First-principles data

Calculations on the reaction Mo(cht)(CO)2* + H2 → Mo(cht)(CO)2(H2) (which leaves the surface) on amorphous Al2O3 with 7.2 OH per nm², carrying the product of Mo(cht)(CO)3 → Mo(cht)(CO)2* + CO (10 Pa gas pressure, 1.11 nm² cell) with transition-state theory on r2SCAN+rVV10 (remark: not checked against measurements; one patch of a glass that a learned potential made; the slab has a lower form) yield a log10 of the net rate per site in s⁻¹, ignoring competing reactions (150 °C) of -8.0, a log10 of the net rate per site in s⁻¹, ignoring competing reactions (250 °C) of -4.8, a log10 of the net rate per site in s⁻¹, ignoring competing reactions (350 °C) of -2.9 and a log10 of the net rate per site in s⁻¹, ignoring competing reactions (450 °C) of -1.8.
With transition-state theory on optB88-vdW//r2SCAN+rVV10, we obtain for the reaction [C7H5O2]* + MoO2Cl2 → Cl* + [C7H5O2]MoO2Cl at a full inhibitor layer of benzoic acid (bound by PhCOOH + NH2* → C7H5O2* + NH3; 4.3 per nm²) on amorphous Si3N4 with surface densities of 4.3 NH2 and 4.3 NH per nm² (10 Pa gas pressure, 1.16 nm² cell) (remark: not checked against measurements; a higher saddle may lie on the way; its edge-sharing tetrahedra may be unusually reactive; one patch of a glass that a learned potential made; the slab has a lower form; with estimated vibrations) a log10 of the net rate per site in s⁻¹, ignoring competing reactions (250 °C) of -22.9, a log10 of the net rate per site in s⁻¹, ignoring competing reactions (400 °C) of -17.8 and a log10 of the net rate per site in s⁻¹, ignoring competing reactions (550 °C) of -14.6.
With transition-state theory on r2SCAN+rVV10, we obtain for the reaction O-[C4H12NSi]* + Ru(dmpd)2 → O-Ru(dmpd)* + [C4H12NSi]dmpd (Ru(dmpd)2 = bis(2,4-dimethylpentadienyl)ruthenium) at a full inhibitor layer of bis(dimethylamino)dimethylsilane (bound by SiMe2(NMe2)2 + H* → SiC4H12N* + C2H7N; 0.7 per nm²) on amorphous SiO2 with a methylated surface, used as a model of SiOCH, having 2.8 Si-CH3 and 1.4 OH per square nanometer (10 Pa gas pressure, 1.45 nm² cell) (remark: not checked against measurements; from a constrained structure, not a true saddle; one patch of a glass that a learned potential made; the final products' energy is unknown; the slab may have a lower form; with estimated vibrations) a log10 of the net rate per site in s⁻¹, ignoring competing reactions (150 °C) of -49.3, a log10 of the net rate per site in s⁻¹, ignoring competing reactions (250 °C) of -40.0 and a log10 of the net rate per site in s⁻¹, ignoring competing reactions (350 °C) of -33.7.
Calculations on the reaction MoOF5* + H2 → MoHF5(OH)* on amorphous HfO2 with 6.7 OH groups per square nanometer and surface-bound MoF5 and F from MoF6 dissociation (one surface oxygen atom abstracted by the molybdenum atom in the relaxed product) (10 Pa gas pressure, 1.19 nm² cell) with transition-state theory on HSE06-D3(BJ)//r2SCAN+rVV10 (remark: not checked against measurements; one patch of a glass that a learned potential made; the precursor's own reaction is doubtful; the product can fall back, so it assumes a further step that takes 1 s; with estimated vibrations) yield a log10 of the net rate per site in s⁻¹, ignoring competing reactions (150 °C) of -22.8, a log10 of the net rate per site in s⁻¹, ignoring competing reactions (250 °C) of -20.4, a log10 of the net rate per site in s⁻¹, ignoring competing reactions (350 °C) of -18.7 and a log10 of the net rate per site in s⁻¹, ignoring competing reactions (450 °C) of -17.5.
With transition-state theory on optB88-vdW//r2SCAN+rVV10, we obtain for the reaction [C4H7O]* + MoCl5 → Cl* + [C4H7O]MoCl4* at a full inhibitor layer of butanal (bound by butanal → C4H7O* + ½ H2; 5.9 per nm²) on bare Mo(110) (1.54 nm² cell, gas at 10 Pa) (remark: not checked against measurements; each molecule is taken to wait as the bound ion; no saddle was found; the adsorbed precursor is ionized, so this holds only at about one per cell; the product can fall back, so it assumes a further step that takes 1 s; the products lie above the transition state; with estimated vibrations) a log10 of the net rate per site in s⁻¹, ignoring competing reactions (250 °C) of -16.8, a log10 of the net rate per site in s⁻¹, ignoring competing reactions (400 °C) of -15.4 and a log10 of the net rate per site in s⁻¹, ignoring competing reactions (550 °C) of -15.2.
Calculations on the reaction Hf(NMe2)4 → C8H23HfN4* + H* (by C-H scission; Hf(NMe2)4 = tetrakis(dimethylamido)hafnium) at a full inhibitor layer of trimethylamine (bound by NMe3 → C3H8N* + ½ H2; 3.2 per nm²) on bare Ru(0001) (1.57 nm² cell, gas at 10 Pa) with transition-state theory on r2SCAN+rVV10 (remark: not checked against measurements; assumes that the H is carried off; with estimated vibrations) yield a log10 of the net rate per site in s⁻¹, ignoring competing reactions (150 °C) of -10.8, a log10 of the net rate per site in s⁻¹, ignoring competing reactions (250 °C) of -10.1 and a log10 of the net rate per site in s⁻¹, ignoring competing reactions (350 °C) of -9.5.
Calculations on the reaction Mo(PhEt)2 → Mo(PhEt)* + PhEt* (Mo(PhEt)2 = bis(ethylbenzene)molybdenum) at a full inhibitor layer of ethanol (bound by EtOH → C2H5O* + ½ H2; 6.7 per nm²) on pristine TiN(100) (10 Pa gas pressure, 1.78 nm² cell) with transition-state theory on optB88-vdW//r2SCAN+rVV10 (remark: not checked against measurements; a structure isn't fully relaxed; a surface atom is drawn up, over an unknown barrier; from a constrained structure, not a true saddle; its electronic state is in doubt; the final products' energy is unknown; with estimated vibrations) yield a log10 of the net rate per site in s⁻¹, ignoring competing reactions (150 °C) of -89.7, a log10 of the net rate per site in s⁻¹, ignoring competing reactions (250 °C) of -72.9 and a log10 of the net rate per site in s⁻¹, ignoring competing reactions (350 °C) of -61.5.
Calculations on the reaction HfCl4 → HfCl3* + Cl* at a full inhibitor layer of C6H6 (bound by C6H6 → C6H5* + ½ H2; 2.7 per nm²) on clean tungsten (110) surface (10 Pa gas pressure, 1.48 nm² cell) with transition-state theory on optB88-vdW//r2SCAN+rVV10 (remark: not checked against measurements; from a constrained structure, not a true saddle; the product can fall back, so it assumes a further step that takes 1 s; the top may be a constrained point on the way into the layer; with estimated vibrations) yield a log10 of the net rate per site in s⁻¹, ignoring competing reactions (150 °C) of -9.5, a log10 of the net rate per site in s⁻¹, ignoring competing reactions (250 °C) of -10.4 and a log10 of the net rate per site in s⁻¹, ignoring competing reactions (350 °C) of -10.9.